Computed values

formula, symmetry, case, theory, remark, result
bare (10-10) face of GaN, -, "surface N atom (bonded to 3 Ga, and to Si of the adsorbate; level with the adsorbate-free surface's top heavy atom; one of 2 alike) beside reacted Si2H6 (split into H4Si2 (on N) and 2 × H (on Ga)), surface concentration Γ = 1.01 nm⁻²", r²SCAN on r²SCAN+rVV10 geometries, other products may be lower, "ground-state Bader charge of N -1.88 e; N Bader charge (core-hole state, incl. hole charge) -1.51 e"
Ru(0001) surface with a monolayer of hydrogen adsorbed at fcc hollow sites, -, "N atom (in a molecule with no bond to the surface; bonded to 2 N) of intact adsorbed benzotriazole, surface concentration Γ = 0.99 nm⁻²", r²SCAN on r²SCAN+rVV10 geometries, "a charge-transfer final state, so the main line may lie higher", "N Bader charge (core-hole state, incl. hole charge) -0.39 e; number of electrons gained by the adsorbate on core-hole formation from Bader analysis, which overestimates the charge transfer 0.69"
wurtzite AlN, "P63mc, #186", "Ga-N pair (Ga_Al–N_i), net charge +3 e", r2SCAN, -, QTAIM charge of a single N atom 1.2 Å away from the defect centre -0.15 e; QTAIM charge of a single N atom 1.6 Å away from the defect centre -0.40 e; QTAIM charge of a single N atom 2.0 Å away from the defect centre -2.10 e; QTAIM charge of a single N atom 2.4 Å away from the defect centre -2.13 e; QTAIM charge of a single N atom 2.5 Å away from the defect centre -2.14 e; QTAIM charge of a single N atom 2.8 Å away from the defect centre -2.33 e
"Al2O3(0001) (α phase, clean surface)", -, "N atom (bonded to 2 C and Ta; one of 3 alike) of intact adsorbed Ta(NMe2)5, surface concentration Γ = 0.73 nm⁻²", r²SCAN on r²SCAN+rVV10 geometries, "partly dissociated, with a bond stretched by over 18%; at best metastable, as a reacted form is lower", "ground-state Bader charge of N -1.26 e; N Bader charge (core-hole state, incl. hole charge) -1.19 e; number of electrons gained by the adsorbate on core-hole formation from Bader analysis, which overestimates the charge transfer 0.10; range of initial-state N 1s core-level shifts among like atoms (max − min) 0.23 eV"
hexagonal BN, -, "N-O pair (NB–ON), at the measured lattice, charge -1, atom: N with 2 N at 1.46 to 1.47 Å, part of the defect", r2SCAN, -, ground-state Bader charge of N -0.34 e; change in N Bader charge relative to the perfect crystal 1.88 e
uncovered (111) face of rhodium, -, "N atom (bonded to 3 C and Al) of intact adsorbed AlH3(NMe3), surface concentration Γ = 1.01 nm⁻²", r²SCAN on r²SCAN+rVV10 geometries, "partly dissociated, with a bond stretched by over 18%; the hole is probably overscreened in this small cell", "N Bader charge (core-hole state, incl. hole charge) -1.22 e; number of electrons gained by the adsorbate on core-hole formation from Bader analysis, which overestimates the charge transfer 0.51"
bare (100) face of TiN, -, "N atom (in C9H24N3Zr; bonded to 2 C and Zr) of the adsorbed product of the step Zr(NEtMe)4 → Zr(NEtMe)3* + NEtMe*, surface concentration Γ = 0.86 nm⁻²", r²SCAN on r²SCAN+rVV10 geometries, the product may have lower forms, ground-state Bader charge of N -1.30 e
a-Si3N4 terminated by F (4.3 nm⁻²) and NH (4.3 nm⁻²), -, "surface N atom (bonded to H and Si, and to O of the adsorbate; 0.4 Å below the adsorbate-free surface's top heavy atom) beside reacted O3 (split into O (on N) and O2 (on Si)), surface concentration Γ = 0.86 nm⁻²", r²SCAN on r²SCAN+rVV10 geometries, "one small patch, and a learned potential made the glass; the surface is metastable, as it has a lower form; other products may be lower", "ground-state Bader charge of N -0.74 e; N Bader charge (core-hole state, incl. hole charge) -0.83 e"
Cu, "Fm-3m, #225", "decohesion at a (100) layer of interstitial nitrogen atoms, N coverage 3.92 atoms nm⁻² or 1 per 4 primitive 1×1 cells of the plane, no net cell charge, cut through a 1.79 Å interlayer gap, N embedded in the bulk before separation", r2SCAN, -, Bader charge on N -1.20 e; closest N-Cu contact 1.892 angstrom; expansion perpendicular to the sheet 0.32 angstrom
clean m-HfO2(001), -, "N atom (bonded to N, and to O and Hf of the surface) of intact adsorbed N2O, surface concentration Γ = 0.95 nm⁻²", r²SCAN on r²SCAN+rVV10 geometries, "the surface is metastable, as it has a lower form", ground-state Bader charge of N -0.01 e
"hydroxylated β-Ga2O3(010) (5.8 terminal OH/nm², 5.8 bridging OH/nm²)", -, "N atom (in NH2; bonded to 2 H, and to Ga of the surface; accepting an H bond from O) of the adsorbed product of the step OH* + NH3 → NH2* + H2O, surface concentration Γ = 0.73 nm⁻²", r²SCAN on r²SCAN+rVV10 geometries, the product may have lower forms, "ground-state Bader charge of N -1.32 e; N Bader charge (core-hole state, incl. hole charge) -1.22 e; number of electrons gained by the adsorbate on core-hole formation from Bader analysis, which overestimates the charge transfer 0.35"
clean m-ZrO2(-111), -, "N atom (bonded to H and 2 C, and to Zr of the surface) of intact adsorbed HNMe2, surface concentration Γ = 0.75 nm⁻²", r²SCAN on r²SCAN+rVV10 geometries, -, "ground-state Bader charge of N -1.24 e; N Bader charge (core-hole state, incl. hole charge) -1.24 e; number of electrons gained by the adsorbate on core-hole formation from Bader analysis, which overestimates the charge transfer 0.17"
uncovered (110) face of molybdenum, -, "N atom (bonded to H and 2 C, and to Mo of the surface) of intact adsorbed HNEt2, surface concentration Γ = 0.89 nm⁻²", r²SCAN on r²SCAN+rVV10 geometries, -, "ground-state Bader charge of N -1.18 e; N Bader charge (core-hole state, incl. hole charge) -1.24 e; number of electrons gained by the adsorbate on core-hole formation from Bader analysis, which overestimates the charge transfer 0.44"
bare Si(100) p(2×2) surface with tilted dimers, -, "N atom (in C4H10N; bonded to 2 C, and to Si of the surface) of reacted SiH2(NEt2)2 (split into C4H12NSi (on Si) and C4H10N (on Si)), surface concentration Γ = 0.42 nm⁻²", r²SCAN on r²SCAN+rVV10 geometries, other products may be lower, "ground-state Bader charge of N -1.56 e; N Bader charge (core-hole state, incl. hole charge) -1.35 e; number of electrons gained by the adsorbate on core-hole formation from Bader analysis, which overestimates the charge transfer 0.27"